First-principles data

Crystal; Symmetry; Functional; Result
C4H6O2S4; P-1, no. 2; r2SCAN+rVV10 shifted to the HSE06 gap; "n (λ = 589 nm, E at 38° to a) 1.86; index of refraction at 589 nm for light polarized 19° from the c-axis 1.89; n (λ = 589 nm, E at 52° to a) 2.08"
P2Se2O9; Cc, no. 9; r2SCAN shifted to the HSE06 gap; "n(589 nm) nearly ⊥ ab 1.96; refractive index along the b axis at 589 nm 2.01; n (λ = 589 nm, E at 6° to a) 2.10"
Rb4AuOBr; I4mm, no. 107; r2SCAN+rVV10 shifted to the HSE06 gap; "ordinary index no at 589 nm (E ⊥ c) 1.82; refractive index along the c axis at 589 nm 2.08"
LaY3Cr4O12; Pm, no. 6; r2SCAN+U shifted to the HSE06 gap; "refractive index along the b axis at 589 nm 2.14; n (λ = 589 nm, E at 8° to a) 2.16; n(589 nm) nearly ⊥ ab 2.17"
C18H16N2O6; P-1, no. 2; r2SCAN+rVV10 shifted to the HSE06 gap; "index of refraction at 589 nm for light polarized 21° from the c-axis 1.54; RI at 589 nm (almost normal to the bc plane) 1.87; RI at 589 nm (vibration direction 32° from b) 2.09"
FrRbTeF6; P3; r2SCAN shifted to the HSE06 gap; "ordinary index no at 589 nm (E ⊥ c) 1.64; refractive index along the c axis at 589 nm 1.58"
RbTcHCl6; P1, no. 1; r2SCAN+rVV10 shifted to the HSE06 gap; "n (λ = 589 nm, E at 41° to a) 1.91; index of refraction at 589 nm for light polarized 34° from the c-axis 2.06; RI at 589 nm (vibration direction 40° from b) 2.14"
LaHPo; P-6m2, no. 187; r2SCAN shifted to the HSE06 gap; "ordinary index no at 589 nm (E ⊥ c) 3.30; refractive index along the c axis at 589 nm 3.50"
CuAsS2; Pnma, no. 62; r2SCAN+rVV10 shifted to the HSE06 gap; "refractive index along the a axis at 589 nm 3.58; refractive index along the b axis at 589 nm 3.98; refractive index along the c axis at 589 nm 3.89"
Cs2GeBr2Cl4; I4/mmm, no. 139; r2SCAN+rVV10 shifted to the HSE06 gap; "ordinary index no at 589 nm (E ⊥ c) 1.84; refractive index along the c axis at 589 nm 1.91"
C3H8N2S2; P21/c; r2SCAN+rVV10 shifted to the HSE06 gap; "index of refraction at 589 nm for light polarized 35° from the c-axis 1.71; n (λ = 589 nm, E at 36° to a) 1.99; refractive index along the b axis at 589 nm 2.02"
Ni2HTeO6; P1, no. 1; r2SCAN+U shifted to the HSE06 gap; "refractive index at 589 nm nearly normal to the ac plane 2.13; index of refraction at 589 nm for light polarized 15° from the c-axis 2.54; n (λ = 589 nm, E at 12° to a) 3.38"
La3MnInS7; P6_3, no. 173; r2SCAN shifted to the HSE06 gap; "ordinary index no at 589 nm (E ⊥ c) 2.59; refractive index along the c axis at 589 nm 2.62"
C2H6CuISe; P2_1/c, no. 14; r2SCAN+rVV10 shifted to the HSE06 gap; "refractive index along the c axis at 589 nm 1.98; refractive index along the b axis at 589 nm 1.99; refractive index along the a axis at 589 nm 2.02"
Y6RuI10; P-1; r2SCAN+rVV10 shifted to the HSE06 gap; "n (λ = 589 nm, E at 4° to a) 2.24; RI at 589 nm (vibration direction 34° from b) 2.69; index of refraction at 589 nm for light polarized 54° from the c-axis 2.75"
Ca2Gd2NiMnO8; Cm, no. 8; r2SCAN+U shifted to the HSE06 gap; "n (λ = 589 nm, E at 4° to a) 2.21; refractive index along the b axis at 589 nm 2.34; n(589 nm) nearly ⊥ ab 2.37"
C14H11Br2Cu2N5; P-1, no. 2; r2SCAN+rVV10 shifted to the HSE06 gap; "n (λ = 589 nm, E at 27° to a) 1.75; RI at 589 nm (vibration direction 53° from b) 2.10; RI at 589 nm (vibration direction 37° from b) 2.33"
NaLaBr4; P2/c, no. 13; r2SCAN+rVV10 shifted to the HSE06 gap; "n (λ = 589 nm, E at 34° to a) 1.80; refractive index along the b axis at 589 nm 1.82; index of refraction at 589 nm for light polarized 33° from the c-axis 1.85"
Fr3ZnH5; I4/mcm, no. 140; r2SCAN shifted to the HSE06 gap; "ordinary index no at 589 nm (E ⊥ c) 1.87; refractive index along the c axis at 589 nm 1.89"
Cu2TiS3; Cc, no. 9; r2SCAN shifted to the HSE06 gap; "index of refraction at 589 nm for light polarized 17° from the c-axis 4.35; refractive index along the b axis at 589 nm 4.68; n (λ = 589 nm, E at 36° to a) 5.28"
TcP3; Pnma, no. 62; r2SCAN shifted to the HSE06 gap; "refractive index along the a axis at 589 nm 4.21; refractive index along the b axis at 589 nm 4.54; refractive index along the c axis at 589 nm 4.64"
NpS2I2; C2/m, no. 12; r2SCAN+rVV10 shifted to the HSE06 gap; "index of refraction at 589 nm for light polarized 38° from the c-axis 2.52; n (λ = 589 nm, E at 17° to a) 2.69; RI at 589 nm (vibration direction 13° from b) 2.96"
BaPb2O2Te; P2_1/m, no. 11; r2SCAN+rVV10 shifted to the HSE06 gap; "refractive index along the b axis at 589 nm 2.79; RI at 589 nm (almost normal to the bc plane) 3.01; index of refraction at 589 nm for light polarized 3° from the c-axis 3.32"
CsFeCl4; Pnma, no. 62; r2SCAN+U+rVV10 shifted to the HSE06 gap; "refractive index along the a axis at 589 nm 1.79; refractive index along the b axis at 589 nm 1.77; refractive index along the c axis at 589 nm 1.78"
Sc(HPO4)(H2PO4)·H2O; P2_1/c, no. 14; r2SCAN shifted to the HSE06 gap; "index of refraction at 589 nm for light polarized 24° from the c-axis 1.57; refractive index along the b axis at 589 nm 1.59; n (λ = 589 nm, E at 30° to a) 1.60"
CsCuF3; I4/mcm, no. 140; r2SCAN shifted to the HSE06 gap; "ordinary index no at 589 nm (E ⊥ c) 1.58; refractive index along the c axis at 589 nm 1.71"
Cs2CuF5; P4/mmm, no. 123; r2SCAN shifted to the HSE06 gap; "ordinary index no at 589 nm (E ⊥ c) 1.54; refractive index along the c axis at 589 nm 1.70"
GaPOSe3; P1, no. 1; r2SCAN shifted to the HSE06 gap; "index of refraction at 589 nm for light polarized 43° from the c-axis 2.25; n (λ = 589 nm, E at 48° to a) 2.54; RI at 589 nm (vibration direction 38° from b) 2.60"
NiF3; P2/m, no. 10; r2SCAN+U+rVV10 shifted to the HSE06 gap; "refractive index along c* at a wavelength of 589 nm 1.39; refractive index along the b axis at 589 nm 1.44; refractive index along the a axis at 589 nm 1.53"
AsPoBr; P3m1, no. 156; r2SCAN+rVV10 shifted to the HSE06 gap; "ordinary index no at 589 nm (E ⊥ c) 5.49; refractive index along the c axis at 589 nm 4.79"
BaAgAs; I4_1md, no. 109; r2SCAN+rVV10 shifted to the HSE06 gap; "ordinary index no at 589 nm (E ⊥ c) 3.91; refractive index along the c axis at 589 nm 4.61"
Pb5SeS4; I4/mmm; r2SCAN+rVV10 shifted to the HSE06 gap; "ordinary index no at 589 nm (E ⊥ c) 4.68; refractive index along the c axis at 589 nm 4.67"